formula; symmetry; case; method; remark; total spin moment per cell [μ_B]; maximum atom-resolved spin moment [μ_B]
marcasite-type P2Ru; No. 58; neutral vacant P site (Va_P), simulation box of 24 atoms; vdW-DF2; doubtful; 0.003; 0.001
ordered Sn0.5Si0.5O2; No. 113; neutral vacant Si site (Va_Si), simulation box of 24 atoms; DFT-PBEsol; -; 3.965; 0.529
ordered In0.5Ga0.5N; No. 115; neutral vacant In site (Va_In), simulation box of 32 atoms; DFT-PBEsol; -; 3; 0.423
defect chalcopyrite Ga2S4Zn; -; neutral vacant Zn site (Va_Zn), simulation box of 35 atoms; LAK; -; 1.999; 0.250
HgSeTeZn; No. 156; Sb dopant on a Te site (Sb_Te), substitution level 1/9; r2SCAN+rVV10; doubtful; 0.270; 0.043
W2MoS6; -; Bi substituting for W (site 1 of 2) in a sheet, 16.7% Bi; DFT-PBEsol; doubtful: the moment doesn't fit the electron count, so bands are partly filled on this k-mesh; 0.557; 0.078
calcite-type BFeO3; No. 167; neutral B-on-Fe antisite (B_Fe), simulation box of 40 atoms; DFT (LDA); -; 5; 4.018
K2WO4; P-1; Nb substituting for W, 1 in 4; revTPSS; -; 1; 0.568
ordered AlSe0.5S0.5; -; Cd dopant on an Al site (Cd_Al) (next to 1 Al and 3 S) in a sheet, 4.17% Cd doping; DFT-PBEsol; -; 1; 0.083
YSc2In3N6; P3m1; C substituting for N (site 1 of 6), 1 in 18; DFT-PBE; doubtful; 0.219; 0.070
O3SiZn; No. 155; Al dopant on a Si site (Al_Si), substitution level 1/8; DFT (LDA); doubtful; 0.002; 0.000
ordered Sr0.5Ca0.5F2; No. 123; neutral vacant Sr site (Va_Sr), simulation box of 48 atoms; DFT-r2SCAN; -; 2; 0.202
F2Pb; No. 166; Bi dopant on a Pb site (Bi_Pb), doped with 25% bismuth and biaxially strained by -3% in the (111) plane; MS2; -; 1; 0.409
MgNbO6Ta; No. 102; neutral vacant O site (Va_O) (site 2 of 3), simulation box of 36 atoms; DFT-PBEsol; doubtful: the moment doesn't fit the electron count, so bands are partly filled on this k-mesh; 0.744; 0.153
willemite-II N4Si3; No. 220; neutral vacant Si site (Va_Si), simulation box of 28 atoms; rSCAN; -; 4; 0.267
C2SiTi; No. 156; neutral vacant Ti site (Va_Ti) (site 3 of 3), simulation box of 36 atoms; DFT-r2SCAN; doubtful: the moment doesn't fit the electron count, so bands are partly filled on this k-mesh; 1.842; 0.336